First-principles data

compound; space group; case; functional; remark; result; experiment
Pd₅PtC₂; C2; -; MACE-MPA-0 (machine-learned potential); -; "Voigt–Reuss–Hill shear modulus 33.33 GPa; Young's modulus E in the Hill approximation 93.01 GPa; VRH Poisson's ratio 0.395; polycrystalline P-wave velocity 4.101 km s⁻¹; transverse wave speed cT in a polycrystalline solid 1.706 km s⁻¹; Debye temperature derived from elastic moduli 240.6 K"; -
C₃H₅N₃O₄; Cc; at 1.5 GPa; rVV10; -; lowest zone-center optical phonon frequency (negative if imaginary) 62.15 cm-1; -
CaNiSi₂; P6₃/mmc; -; HISS; without LO-TO splitting; top zone-centre optical mode 350 cm-1; -
TiNiAgAl; F4̄3m; -; LDA; -; E_f -0.25 eV/atom; -
LaPt₄In; Cmmm; -; PBEsol; -; density of electronic states g(E) within roughly 0.2 eV on either side of the Fermi level 0.392 states/eV per atom; -
Sc₂GaF₉; P3̄m1; -; BEEF-vdW; doubtful; directional harmonic mean hole mass ⟨1/mh*⟩⁻¹ 3.359 m_0; -
Mn₂Fe₂Pd₃; Imm2; +4.5% shear strain between [100] and [010]; PBEsol; doubtful; "mean nearest-neighbour distance 2.482 Å; minimum first-shell distance around Mn 2.372 Å; largest Mn–ligand distance in the first coordination shell 2.978 Å"; -
C₄H₈N₂O₃; P2₁; at 3 GPa; LDA; -; directional harmonic mean hole mass ⟨1/mh*⟩⁻¹ 2.200 m_0; -
PdTa₂O₆; P4₂/mnm; -; SevenNet-0 (machine-learned potential); -; E_f -2.24 eV/atom; -
ZnRhTe; F4̄3m; -; PBEsol; doubtful: the k-mesh, or the interpolation on it, may be too coarse; density of electronic states g(E) within roughly 0.2 eV on either side of the Fermi level 0.468 states/eV per atom; -
Ba₆CaAu; I4/mmm; -; PET-MAD-S 1.6 (machine-learned potential); -; bulk modulus B 10 GPa; -
Ac₂HfN₂Se₂; I4/mmm; -; PBEsol; doubtful; "one-third of the trace of the high-frequency dielectric tensor 9.407; directionally averaged long-wavelength refractive index 3.067"; -
CaSnSb2O8; C2/m; -; r²SCAN; -; E_f -1.97 eV/atom; -
NaScAg2Cl6; R3; at 6 GPa; MACE-MPA-0 (machine-learned potential); -; "Voigt–Reuss–Hill shear modulus 9.68 GPa; Young's modulus E in the Hill approximation 27.46 GPa; elastic modulus C11 73.15 GPa; elastic modulus C12 53.65 GPa; elastic modulus C13 50.17 GPa; elastic modulus C33 59.14 GPa"; -
LiNbS3; Amm2; -; PET-OMAD-S (machine-learned potential); without LO-TO splitting; top zone-centre optical mode 445 cm-1; -
Mg₃Sc₂O₆; R3m; -; MACE-MPA-0 (machine-learned potential); -; "elastic modulus C44 47.62 GPa; VRH Poisson's ratio 0.328; polycrystalline P-wave velocity 7.716 km s⁻¹; transverse wave speed cT in a polycrystalline solid 3.905 km s⁻¹; Debye temperature derived from elastic moduli 561.8 K"; -
Co; P4₁32; -1.5% biaxial strain in the (110) plane; PBEsol; -; "ρ_calc 9.384 g/cm^3; mean nearest-neighbour distance 2.314 Å; minimum first-shell distance around Co 2.233 Å; largest Co–ligand distance in the first coordination shell 2.601 Å; (110) out-of-plane strain 1.393 %"; unstrained Co (ε, hexagonal, P63/mmc): density = 8800 kg/m³
MgSc₃Pt₂; P4/mmm; -; r²SCAN; -; volume 19.3 Å³ per atom; -
NaBaZnSb; F4̄3m; -; HSE06; -; "VRH Poisson's ratio 0.298; polycrystalline P-wave velocity 3.002 km s⁻¹; transverse wave speed cT in a polycrystalline solid 1.611 km s⁻¹; Debye temperature derived from elastic moduli 169.1 K"; -
Mg₂BeZn₂Te₅; I4̄m2; -2.4% uniaxial strain along [110]; HSE06; doubtful: the cell may not be fully relaxed; "computed direct band gap 2.720 eV; strain-induced change in total energy 2.094 meV atom⁻¹; axial stress under uniaxial loading (tensile positive) -1.015 GPa"; -
rock-salt MgTe; -; -; GLLB-SC; -; computed band gap 1.79 eV; MgTe (phase not stated): band gap = 3.6 eV
Sc₅Co₄Sb; P4/mmm; spins ferromagnetic; PBEsol; -; E_f -0.40 eV/atom; -
In₃Ga₄P₃Sb₄; R3m; +1.5% uniaxial strain along [0001]; r²SCAN; -; volume 27.8 Å³ per atom; -
MnCr5; Cmmm; -; SevenNet-l3i5 (machine-learned potential); -; E_f -0.01 eV/atom; -
ZnMg₂S₃; P3m1; -; HSE06; -; "ρ_calc 2.679 g/cm^3; mean nearest-neighbour distance 2.396 Å; lattice parameter a 3.942 Å; unit-cell parameter c 9.677 Å; mean bond length between the Zn site and its 4 nearest neighbours 2.383 Å"; -
FePt₆Ni; P4/mmm; +2% biaxial strain in the (001) plane, other dimensions held; r²SCAN; -; "density of electronic states g(E) within roughly 0.2 eV on either side of the Fermi level 1.228 states/eV per atom; maximum atom-resolved spin moment 3.671 μ_B"; -
keatite (SiO₂); -; -4.5% uniaxial strain along [110]; HSE06; -; computed band gap 7.51 eV; unstrained SiO2 (phase not stated): band gap = 9.0 eV (300 K)
In₂GaAs₃; C2/m; at 1 GPa; PBEsol; -; density of electronic states g(E) within roughly 0.4 eV on either side of the Fermi level 0.325 states/eV per atom; -
LuAg₂O₄; I4₁/a; on the lattice of LuCu2O4; N12; -; computed band gap 0.00 eV; -
Zr3Fe2Rh; P4/mmm; -; LDA; -; "density of electronic states g(E) within roughly 0.2 eV on either side of the Fermi level 0.770 states/eV per atom; near-EF spin polarization 25.24 %; maximum atom-resolved spin moment 0.409 μ_B; magnetocrystalline anisotropy energy (positive for an easy axis) -0.004 meV atom⁻¹; uniaxial magnetocrystalline anisotropy constant Ku (positive for easy axis) -0.043 MJ/m³; orbital moment m_orb of the most strongly magnetic element 0.013 μ_B"; -
FeSe; P6₃/mmc; -; PBEsol+SOC; -; net magnetization 1.04 μB per atom; -
CuSn₆Sb₂; P6̄2m; -; SG4; -; volume 25.0 Å³ per atom; -